First-principles data

At the PBEsol level, the (110) cubic Eu1 Hg1 surface (Pm-3m, #221) (10.7 Å film) shows a spin polarisation near the Fermi level of 57.09 % and a largest spin moment on one atom of 6.914 μB. At the WC level, a neutral O vacancy (5-fold site) in Ca6VO8 (I4/mmm) (30-atom cell) shows a spin polarisation near the Fermi level of 96.47 %, a net spin moment of the cell of 3.999 μB and a largest spin moment on one atom of 1.715 μB. At the HSE12 level, a neutral antimony-on-copper antisite defect in hexagonal Cu1 Eu1 Sb1 (P6$_{3}$/mmc, #194) (24-atom cell) shows a spin polarisation near the Fermi level of 47.50 %, a net spin moment of the cell of 56.13 μB and a largest spin moment on one atom of 6.986 μB. According to HSE06, the (110) surface of Sc4CoNi3 (P4/mmm) (11.0 Å film) has a spin polarisation near the Fermi level of 33.62 % and a largest spin moment on one atom of 1.608 μB. At the PBEsol level, a silicon dopant on an arsenic site (next to 1 As, 2 Co and 1 Fe) in monoclinic As4 Co1 Fe1 (P2/m, #10) (1 in 16) shows a spin polarisation near the Fermi level of -6.14 %, a net spin moment of the cell of 0.548 μB and a largest spin moment on one atom of 0.199 μB. According to r2SCAN, a neutral sulfur monovacancy in tetragonal Al1 Ni1 S2 (I-42d, #122) (32-atom cell) has a spin polarisation near the Fermi level of -99.00 %, a net spin moment of the cell of 8 μB and a largest spin moment on one atom of 1.119 μB. At the PBEsol level, the (101) surface of Ru2Co2CuAl5 (P4/mmm) (11.6 Å film) (remark: doubtful) shows a spin polarisation near the Fermi level of -17.52 %. At the r2SCAN level, P substituting for Te (next to 2 V and 1 Zr) in a sheet of ZrV2Te6 (1 in 18) (remark: doubtful) shows a spin polarisation near the Fermi level of 50.31 % and a net spin moment of the cell of 7.023 μB. According to PBEsol, a nickel dopant on a rhodium site in trigonal Ba3 Ca1 O9 Rh2 (P-3m1, #164) (1 in 4) has a spin polarisation near the Fermi level of -15.11 %. At the r2SCAN level, a neutral cobalt monovacancy in tetragonal Ca1 Co4 P2 (P4$_{2}$/mnm, #136) (28-atom cell) (remark: doubtful) shows a spin polarisation near the Fermi level of -19.97 % and a largest spin moment on one atom of 1.546 μB. According to PBEsol, the (110) tetragonal Co1 Fe3 Ni1 Pt1 surface (P4mm, #99) (7.5 Å film) (remark: doubtful) has a spin polarisation near the Fermi level of -69.10 %. According to HSE06, a cobalt dopant on a palladium site (next to 12 Pd) in cubic Ca1 Pd7 (Fm-3m, #225) (1 in 28) (remark: doubtful) has a spin polarisation near the Fermi level of -46.41 % and a net spin moment of the cell of 8.823 μB. According to PBEsol, KLi2NiO2 (I4/mmm) has a spin polarisation near the Fermi level of -96.11 % and a largest spin moment on one atom of 0.732 μB. At the HSEsol level, the (110) tetragonal Fe1 Ga5 Ru4 surface (P4/mmm, #123) (4.2 Å film) (remark: doubtful) shows a spin polarisation near the Fermi level of -21.08 %. According to r2SCAN+rVV10, Co substituting for Pd (next to 8 Pd and 4 Sc) in ScHfPd6 (P4/mmm) (1 in 24) has a spin polarisation near the Fermi level of -15.86 %, a net spin moment of the cell of 1.941 μB and a largest spin moment on one atom of 1.981 μB. According to HSE06, Re substituting for Mo in TiMo2TaS8 (P-6m2) (1 in 6) has a spin polarisation near the Fermi level of -25.08 % and a largest spin moment on one atom of 0.427 μB. According to r2SCAN, trigonal Ba1 Ge1 Ir1 O6 (P312, #149) (remark: not the ground state) has a spin polarisation near the Fermi level of 78.40 % and a largest spin moment on one atom of 1.282 μB. At the WC level, rhombohedral Ba3 Fe1 O8 Ru1 (R3m, #160) shows a spin polarisation near the Fermi level of 21.75 % and a largest spin moment on one atom of 2.802 μB. At the HSE06 level, Mn substituting for Ru (14-fold site) in Ru2PtNiAl4 (P4mm) (1 in 8) shows a spin polarisation near the Fermi level of -5.96 % and a largest spin moment on one atom of 4.001 μB. According to HSE06, the (110) tetragonal Al1 Co2 Ni1 Pt2 surface (P4mm, #99) (3.8 Å film) (remark: doubtful) has a spin polarisation near the Fermi level of -1.46 %. According to HLE17, the (111) surface of USn3 (Pm-3m) (5.2 Å film) (remark: not the ground state) has a spin polarisation near the Fermi level of 18.07 %. According to PBEsol, the (111) cubic Fe1 Ga6 Y2 surface (Fm-3m, #225) (4.9 Å film) (remark: doubtful) has a spin polarisation near the Fermi level of 9.53 %. According to PBEsol, the (101) tetragonal Ni3 Pt2 surface (I4/mmm, #139) (5.3 Å film) has a spin polarisation near the Fermi level of -55.99 % and a largest spin moment on one atom of 0.806 μB. At the PBEsol level, the (110) tetragonal Co5 Mn1 surface (P4/mmm, #123) (6.9 Å film) shows a spin polarisation near the Fermi level of -46.86 % and a largest spin moment on one atom of 3.673 μB. According to PBEsol, rhombohedral Ni5 Sn1 (R32, #155) has a spin polarisation near the Fermi level of -6.03 % and a largest spin moment on one atom of 0.096 μB. According to PBEsol, the (001) tetragonal Cu4 Ni4 Rh1 surface (I4/mmm, #139) (7.0 Å film) (remark: doubtful) has a spin polarisation near the Fermi level of -24.74 %. At the r2SCAN level, an indium dopant on a vanadium site in L12 VPd$_{3}$ (1 in 8) shows a spin polarisation near the Fermi level of 52.75 % and a largest spin moment on one atom of 1.751 μB. At the r2SCAN level, a chromium dopant on a vanadium site in tetragonal Ru2 Si1 V1 (P4/mmm, #123) (1 in 8) shows a spin polarisation near the Fermi level of 70.73 % and a largest spin moment on one atom of 3.033 μB. According to HSE06, the (110) tetragonal Co4 Ir3 Pt1 surface (P4mm, #99) (3.7 Å film) has a spin polarisation near the Fermi level of -31.63 % and a largest spin moment on one atom of 2.346 μB. At the r2SCAN level, the (001) surface of PtNi2 (I41/amd) (5.5 Å film) (remark: doubtful) shows a spin polarisation near the Fermi level of -73.20 %. At the PBEsol level, an iron dopant on a vanadium site (next to 4 Mo, 4 Pd and 6 V) in tetragonal Mo2 Pd1 V3 (P4/mmm, #123) (1 in 12) (remark: doubtful) shows a spin polarisation near the Fermi level of -5.21 % and a net spin moment of the cell of 2.934 μB. According to PBEsol, S substituting for O (site 1 of 4) in BaH2Cu3V2O10 (C2/m) (1 in 20) (remark: not the ground state) has a spin polarisation near the Fermi level of -21.85 %.